First-principles data

- rhombohedral SSe2Sn5Te2 (space group R-3m): r2SCAN crystallographic density Dx 6.044 g/cm^3, average nearest-neighbour interatomic distance 3.035 Å, a-axis lattice constant 4.330 Å, c 52.73 Å, average distance from the Sn site to its 6 nearest neighbors 3.058 Å